Simulation summary

Within rev-vdW-DF2//r²SCAN+rVV10, Hf(NO3)4 adsorbed on a full inhibitor layer of butanethiol (bound by BuSH → C4H9S* + ½ H2; 6.1 per nm²), less one molecule per cell, on bare tungsten(110) (simulation cell cross-section 1.48 nm²) (remark: not checked against measurements; the adsorbed precursor is ionized, so this holds only at about one per cell; the reference layer relaxed to a lower form) is found to have a molecular adsorption energy (negative if bound) of -1.00 eV.
Within r²SCAN+rVV10, bis(cyclopentadienyl)nickel adsorbed on amorphous Si3N4 with 4.3 NH2 and 4.3 NH per nm² (1.16 nm² cell) (remark: not checked against measurements; one patch of a glass that a learned potential made; the slab has a lower form) is found to have a molecular adsorption energy (negative if bound) of -0.72 eV.
Tris(methylcyclopentadienyl)yttrium adsorbed on a-HfO₂ with an OH site density of 6.7 sites/nm² (simulation cell cross-section 1.19 nm²) was studied in HSE06-D3(BJ)//r²SCAN+rVV10 (remark: not checked against measurements; crowded by its periodic images; one patch of a glass that a learned potential made), where its molecular adsorption energy (negative if bound) equals -1.71 eV.
Bis(ethylcyclopentadienyl)ruthenium adsorbed on θ-phase TaN(0001) capped by one monolayer of NH in the next N positions (simulation cell cross-section 0.89 nm²) was studied in r²SCAN+rVV10 (remark: not checked against measurements; a structure isn't fully relaxed; crowded by its periodic images), where its molecular adsorption energy (negative if bound) equals -1.05 eV.
Bis(cyclopentadienyl)ruthenium adsorbed on Si(100)-(2×1), with one NH2 and one H on each dimer, and every NH2 on the same side of the row (1.18 nm² cell) was studied in HSE06-D3(BJ)//r²SCAN+rVV10 (remark: not checked against measurements), where its molecular adsorption energy (negative if bound) equals -0.72 eV.
Within rev-vdW-DF2//r²SCAN+rVV10, GaCl3 adsorbed on a full inhibitor layer of butanethiol (bound by BuSH → C4H9S* + ½ H2; 5.6 per nm²) on pristine TiN(100) (simulation cell cross-section 1.78 nm²) (remark: not checked against measurements; the reference layer relaxed to a lower form) is found to have a molecular adsorption energy (negative if bound) of -0.33 eV.
Within rev-vdW-DF2//r²SCAN+rVV10, (benzene)(1,3-cyclohexadiene)ruthenium adsorbed on a full inhibitor layer of aniline (bound by aniline → C6H6N* + ½ H2; 5.4 per nm²), less one molecule per cell, on bare Cu(111) (1.48 nm² cell) (remark: not checked against measurements) is found to have a molecular adsorption energy (negative if bound) of -0.59 eV.
Within optB88-vdW//r²SCAN+rVV10, (1,3-cyclohexadiene)(p-cymene)ruthenium adsorbed on bare Pt(111) (1.07 nm² cell) (remark: not checked against measurements; crowded by its periodic images; its electronic state is in doubt; the adsorbed molecule has a nearly broken bond) is found to have a molecular adsorption energy (negative if bound) of -2.83 eV.
HfCl4 adsorbed on a full inhibitor layer of benzenethiol (bound by PhSH → C6H5S* + ½ H2; 1.9 per nm²), less one molecule per cell, on bare ruthenium(0001) (simulation cell cross-section 1.57 nm²) was studied in optB88-vdW//r²SCAN+rVV10 (remark: not checked against measurements), where its molecular adsorption energy (negative if bound) equals -2.58 eV.
Within HSE06-D3(BJ)//r²SCAN+rVV10, tricarbonyl(trimethylenemethane)ruthenium adsorbed on a full inhibitor layer of (dimethylamino)trimethylsilane (bound by SiMe3(NMe2) → SiC4H12N* + CH3*; 0.9 per nm²) on bare noncrystalline Al₂O₃ (simulation cell cross-section 1.11 nm²) (remark: not checked against measurements; one patch of a glass that a learned potential made) is found to have a molecular adsorption energy (negative if bound) of -1.01 eV.
MoO2Cl2 adsorbed on a full inhibitor layer of butylphosphonic acid (bound by BuPO3H2 + OH* → PC4H10O3* + H2O; 1.4 per nm²), less one molecule per cell, on amorphous WO3 with 4.1 OH per nm² (a model of tungsten's native oxide) (1.46 nm² cell) was studied in r²SCAN+rVV10 (remark: not checked against measurements; one patch of a glass that a learned potential made), where its molecular adsorption energy (negative if bound) equals -0.87 eV.
H2O adsorbed on a full inhibitor layer of ethanol (bound by EtOH + OH* → C2H5O* + H2O; 3.4 per nm²) on amorphous MoO₃ slab with a surface OH density of 4.1 per nm², modeling the native oxide on molybdenum (simulation cell cross-section 1.46 nm²) was studied in HSE06-D3(BJ)//r²SCAN+rVV10 (remark: r2SCAN+rVV10 missed its lab check on layers' densities and losses; one patch of a glass that a learned potential made), where its molecular adsorption energy (negative if bound) equals -0.07 eV.
Within optB88-vdW//r²SCAN+rVV10, HfCl4 adsorbed on bare β-Mo2N(001) (simulation cell cross-section 1.44 nm²) (remark: not checked against measurements; its electronic state is in doubt; r2SCAN+rVV10's magnetism here may be an artefact; the slab has a lower form) is found to have a molecular adsorption energy (negative if bound) of -3.52 eV.
Within optB88-vdW//r²SCAN+rVV10, dicarbonyl(cyclopentadienyl)(ethyl)ruthenium adsorbed on bare cobalt(0001) (simulation cell cross-section 0.84 nm²) (remark: not checked against measurements) is found to have a molecular adsorption energy (negative if bound) of -1.93 eV.
MoF6 adsorbed on OH-terminated wurtzite ZnO(0001) with a bridging hydroxyl density of 5.6 nm⁻² (simulation cell cross-section 1.08 nm²) was studied in r²SCAN+rVV10 (remark: not checked against measurements; includes a rearrangement of the surface; the polar slab has an unscreened field), where its molecular adsorption energy (negative if bound) equals -3.33 eV.
Within RPBE//r²SCAN+rVV10, H2 adsorbed on a full inhibitor layer of (diethylamino)trimethylsilane (bound by SiMe3(NEt2) → C4H10N* + SiC3H9*; 1.3 per nm²) on bare Mo(110) (1.54 nm² cell) (remark: r2SCAN+rVV10 missed its lab check on layers' densities and losses) is found to have a molecular adsorption energy (negative if bound) of 0.18 eV.
Methoxo(methyl)bis(methylcyclopentadienyl)hafnium adsorbed on hydroxylated SiO₂(101) in the α-cristobalite phase with 4.9 single (Q³) silanol sites per nm² (simulation cell cross-section 1.63 nm²) was studied in r²SCAN+rVV10 (remark: not checked against measurements), where its molecular adsorption energy (negative if bound) equals -1.13 eV.